First-principles data

Formula & System & Theory & Remark & Result \\
\hline
amorphous gallium zinc oxide with an atomic Ga:Zn ratio of 1:2 & Zn atom (bonded to 4 O; 3.36 Å from the defect) (the lower in coupling of 2 such) at an O vacancy holding one H (charge +1; as H on metal; the missing O was bonded to 1 Ga and 3 Zn; nearest metals Ga at 1.7 Å, Zn at 2.2 Å, Zn at 2.3 Å, Zn at 2.6 Å and Zn at 3.4 Å) & r²SCAN & such values missed their lab check; a learned potential made the glass & electric quadrupole interaction constant C_Q(⁶⁷Zn) -14.1 MHz; asymmetry ηQ of the quadrupole coupling tensor 0.26 \\
amorphous indium zinc oxide with an atomic In:Zn ratio of 1:1 & Zn atom (bonded to 4 O; 3.95 Å from the defect) at interstitial H (charge -1; as a hydroxyl; nearest metals In at 2.2 Å, Zn at 2.3 Å, Zn at 2.3 Å, Zn at 2.5 Å and Zn at 2.8 Å) & r²SCAN & such values missed their lab check; a learned potential made the glass; it may ionize in a larger cell; metals trap two of the electrons, and in HSE06 such forms are almost never as stable as charge +1 & electric quadrupole interaction constant C_Q(⁶⁷Zn) 32.7 MHz; asymmetry ηQ of the quadrupole coupling tensor 0.49 \\
amorphous In-Ga-Zn oxide (In:Ga:Zn = 1:2:1) & Zn atom (bonded to 4 O at 1.93 to 1.98 Å) (the higher in coupling of 2 such), defect-free, quenched sample 7 & r²SCAN & such values missed their lab check; a learned potential made the glass & electric quadrupole interaction constant C_Q(⁶⁷Zn) 10.3 MHz; asymmetry ηQ of the quadrupole coupling tensor 0.58 \\
amorphous In-Ga-Zn oxide (In:Ga:Zn = 1:4:1) & Zn atom (bonded to 3 O; to 4 O without the defect; 1.92 Å from the defect) at an O vacancy (charge 0; the missing O was bonded to 1 Ga and 2 Zn; nearest metals Zn at 1.5 Å, Ga at 1.7 Å, Zn at 1.9 Å, Ga at 3.2 Å and In at 3.6 Å) & HSE06 on r²SCAN geometries & such values missed their lab check; a learned potential made the glass; includes a lasting rearrangement of the glass; the sign means little, as η is near 1 & electric quadrupole interaction constant C_Q(⁶⁷Zn) -30.2 MHz \\
amorphous In-Zn oxide (In:Zn = 1:2) & Zn atom (bonded to 3 O and 1 H; to 4 O without the defect; 1.80 Å from the defect) at an O vacancy holding two H (charge 0; as two H on metals; the missing O was bonded to 1 In and 3 Zn; nearest metals Zn at 1.9 Å, Zn at 2.0 Å, In at 2.1 Å, Zn at 2.7 Å and Zn at 2.9 Å) & r²SCAN & such values missed their lab check; a learned potential made the glass & electric quadrupole interaction constant C_Q(⁶⁷Zn) -28.3 MHz; asymmetry ηQ of the quadrupole coupling tensor 0.42 \\
amorphous In-Zn oxide (In:Zn = 1:5) & Zn atom (bonded to 4 O; 2.68 Å from the defect) at interstitial H (charge +1; as a hydroxyl; nearest metals Zn at 2.2 Å, Zn at 2.4 Å, Zn at 2.6 Å, Zn at 2.7 Å and In at 2.8 Å) & r²SCAN & such values missed their lab check; a learned potential made the glass; the sign means little, as η is near 1 & electric quadrupole interaction constant C_Q(⁶⁷Zn) 12.9 MHz; asymmetry ηQ of the quadrupole coupling tensor 0.97 \\
non-crystalline In–Ga–Zn oxide with [In]:[Ga]:[Zn] = 2:1:3 & Zn atom (bonded to 4 O at 1.95 to 2.04 Å), defect-free, melt-quenched sample 6 & HSE06 on r²SCAN geometries & such values missed their lab check; a learned potential made the glass & electric quadrupole interaction constant C_Q(⁶⁷Zn) 20.3 MHz \\
non-crystalline In–Ga–Zn oxide with [In]:[Ga]:[Zn] = 5:1:6 & Zn atom (bonded to 4 O; 3.48 Å from the defect) at interstitial H (charge -1; as H on metal; nearest metals In at 1.8 Å, Ga at 2.2 Å, Zn at 2.6 Å, Zn at 2.7 Å and Ga at 2.9 Å) & LAK on r²SCAN geometries & such values missed their lab check; a learned potential made the glass; usually not the lowest form at this charge; the sign means little, as η is near 1 & electric quadrupole interaction constant C_Q(⁶⁷Zn) 27.3 MHz \\
non-crystalline In–Ga–Zn oxide with [In]:[Ga]:[Zn] = 1:3:6 & Zn atom (bonded to 4 O; 2.57 Å from the defect) at interstitial H (charge -1; as a hydroxyl; nearest metals Zn at 2.6 Å, Zn at 2.6 Å, Zn at 2.6 Å, Ga at 2.6 Å and Zn at 2.8 Å) & HSE06 on r²SCAN geometries & such values missed their lab check; a learned potential made the glass; it may ionize in a larger cell; metals trap two of the electrons, and in HSE06 such forms are almost never as stable as charge +1; includes a lasting rearrangement of the glass & electric quadrupole interaction constant C_Q(⁶⁷Zn) 43.5 MHz \\
amorphous gallium zinc oxide with an atomic Ga:Zn ratio of 1:1 & Zn atom (bonded to 4 O; 3.87 Å from the defect) at an O vacancy holding one H (charge -1; as H on metal; the missing O was bonded to 2 Ga and 1 Zn; nearest metals Ga at 1.9 Å, Zn at 2.1 Å, Ga at 2.6 Å, Zn at 3.0 Å and Zn at 3.1 Å) & LAK on r²SCAN geometries & such values missed their lab check; a learned potential made the glass; metals trap two of the electrons & electric quadrupole interaction constant C_Q(⁶⁷Zn) 33.5 MHz \\
non-crystalline In–Ga–Zn oxide with [In]:[Ga]:[Zn] = 2:3:1 & Zn atom (bonded to 5 O; 2.48 Å from the defect) at interstitial H (charge -1; as a hydroxyl; nearest metals Ga at 2.3 Å, Zn at 2.5 Å, In at 2.6 Å, Ga at 3.1 Å and In at 3.1 Å) & r²SCAN & such values missed their lab check; a learned potential made the glass; metals trap two of the electrons, and in HSE06 such forms are almost never as stable as charge +1; includes a lasting rearrangement of the glass & electric quadrupole interaction constant C_Q(⁶⁷Zn) 30.6 MHz; asymmetry ηQ of the quadrupole coupling tensor 0.17 \\
amorphous gallium zinc oxide with an atomic Ga:Zn ratio of 1:5 & Zn atom (bonded to 4 O at 1.88 to 2.04 Å), defect-free, melt-quenched sample 4 & HSE06 on r²SCAN geometries & such values missed their lab check; a learned potential made the glass & electric quadrupole interaction constant C_Q(⁶⁷Zn) 24.9 MHz \\
amorphous indium zinc oxide with an atomic In:Zn ratio of 1:3 & Zn atom (bonded to 4 O; 2.08 Å from the defect) at an O vacancy with one H 3.5 Å away (charge -1; as H on metal; the missing O was bonded to 1 In and 3 Zn; the metals nearest to the vacant site are Zn at 1.5 Å, Zn at 2.0 Å, Zn at 2.1 Å, In at 2.1 Å and In at 3.5 Å) & r²SCAN & such values missed their lab check; a learned potential made the glass; it may ionize in a larger cell; metals trap two of the electrons, and in HSE06 such forms are almost never as stable as charge +1; the sign means little, as η is near 1 & electric quadrupole interaction constant C_Q(⁶⁷Zn) -29.6 MHz; asymmetry ηQ of the quadrupole coupling tensor 0.91 \\
non-crystalline In–Ga–Zn oxide with [In]:[Ga]:[Zn] = 4:1:1 & Zn atom (bonded to 4 O; 3.86 Å from the defect) at an O vacancy holding two H (charge 0; as two H on metals; the missing O was bonded to 3 In and 1 Zn; nearest metals In at 2.2 Å, Zn at 2.2 Å, In at 2.3 Å, In at 2.5 Å and Ga at 3.2 Å) & LAK on r²SCAN geometries & such values missed their lab check; a learned potential made the glass & electric quadrupole interaction constant C_Q(⁶⁷Zn) -27.0 MHz \\
amorphous InGaZnO4 of low density (4.75 g/cm³) & Zn atom (neighbours O at 1.86, 1.93, 2.05 and 2.08 Å; nearest metal In at 2.84 Å; 2.71 Å from the defect) at an O vacancy (charge +2; the missing O was bonded to 2 Ga and 2 Zn; nearest metals Ga at 1.7 Å, Zn at 2.1 Å, Ga at 2.5 Å, Zn at 2.7 Å and Ga at 3.1 Å) & r²SCAN & such values missed their lab check; a learned potential made the glass; includes a lasting rearrangement of the glass & electric quadrupole interaction constant C_Q(⁶⁷Zn) -26.4 MHz; asymmetry ηQ of the quadrupole coupling tensor 0.68 \\
amorphous indium zinc oxide with an atomic In:Zn ratio of 5:1 & Zn atom (bonded to 3 O; to 4 O without the defect; 2.51 Å from the defect) at interstitial H (charge -1; as a hydroxyl; nearest metals Zn at 2.4 Å, Zn at 2.4 Å, Zn at 2.5 Å, In at 2.5 Å and In at 3.1 Å) & HSE06 on r²SCAN geometries & such values missed their lab check; a learned potential made the glass; metals trap two of the electrons, and in HSE06 such forms are almost never as stable as charge +1; includes a lasting rearrangement of the glass; the sign means little, as η is near 1 & electric quadrupole interaction constant C_Q(⁶⁷Zn) 14.9 MHz \\